Computed values

| Crystal | Theory | Elastic stiffness c33 [GPa] | Elastic stiffness c44 [GPa] | Elastic stiffness c66 [GPa] |
|---|---|---|---|---|
| geikielite (magnesium metatitanate) | AM05 | 263 | 78.2 | 92.9 |